compound & symmetry & system & functional & remark & result \\
\hline
SrLaAuSTe2 & Cmcm & K substituting for Sr, 1 in 6 & r2SCAN+D3(BJ)-ATM & doubtful: the cells may differ in a second way, such as a distortion that only some of them made, so their differences needn't come from the stated change & substitution energy 2.3 eV \\
HfTa2Nb2 & #166 & (0001) facet, 9.5 Å slab & HSE06 & - & work function 4.0 eV \\
In5Al2As6Sb & #8 & neutral As-on-Al antisite (next to 4 As), 28-atom supercell & r2SCAN & - & mean outward shift of the defect site's first shell of neighbours 0.122 Å; largest shift of a host atom 0.168 Å \\
La2PtPdAs2 & #187 & - & r2SCAN & - & density 8.973 g/cm³; mean distance to the nearest neighbour 2.769 Å; mean distance from As to its 3 nearest neighbours 2.533 Å \\
ScZnIn & #157 & Ag at the Zn position (next to 3 In and 6 Sc), 1-in-9 replacement & PBEsol & - & substitution energy 0.0 eV \\
Bi3Sb2Te2 & #12 & (100) facet, 14.4 Å slab & LDA & - & density of states within about 0.2 eV of the Fermi level 0.343 states/eV per atom \\
K2CuNbSe4 & #70 & (010) facet, 6.7 Å slab & HSE06 & - & ionization energy 5.1 eV \\
WTiMo2Se8 & Imm2 & neutral Mo vacancy, 24-atom cell, from the pure elements & r2SCAN+rVV10 & - & formation energy 5.1 eV \\
Sn4TeS7 & #42 & - & HSE06+D3(BJ) & - & volume 26 Å³ per atom \\
In2Ga4PAs5 & #8 & Al at the In position (next to 2 As and 2 P), 1-in-6 replacement & r2SCAN & - & substitution energy -0.6 eV \\
Cu2InSn & #59 & (100) facet, 8.1 Å slab & HSE12s & doubtful & density of states within about 0.2 eV of the Fermi level 0.383 states/eV per atom \\
Ca2CrTaO6 & #12 & Ni at the Cr position, 1-in-4 replacement & HSE06 & not the ground state & calculated widest gap near the Fermi level 1.758 eV; calculated gap between filled and empty levels 0.356 eV; net spin moment of the cell 10 μB; largest spin moment on one atom 2.797 μB \\
K3F2Br & Immm & (100) surface, 8.5 Å film & HSE06 & - & mean distance to the nearest neighbour 2.647 Å; distance between the film's outermost nuclei 6.691 Å; shortest distance between two atoms 2.502 Å \\
MgPd2Ga & #123 & neutral H at an interstitial site, 32-atom supercell & r2SCAN & - & density of states within about 0.4 eV of the Fermi level 0.325 states/eV per atom \\
Ni2In3 & #164 & vanadium at the Ni position, 1-in-12 replacement & r2SCAN+rVV10 & doubtful: it includes the strain energy of another functional's geometry & substitution energy 1.3 eV \\
GdPdTl & #189 & (10-10) facet, 13.3 Å slab & HSE06 & - & work function 3.4 eV \\